Q: What does ωB97M-V/SMD//B3LYP-D4 with no outer waters give for [Ti(H3SiO4)2(OH)3(H2O)]− in water (octahedral, singlet, ligand bound by 2 O, protonated at O ×6; ligand, in any protonation state: silicate)?
A: The IAO charge on Ti is 1.50 e, the average net charge per H3SiO4 ligand from IAO population analysis is -0.68 e, the sum of IAO atomic charges over the coordinated water molecule is 0.14 e, the ⟨q_IAO⟩ of the OH ligands is -0.43 e and the net atomic charge of the most positive H from IAO population analysis is 0.430 e.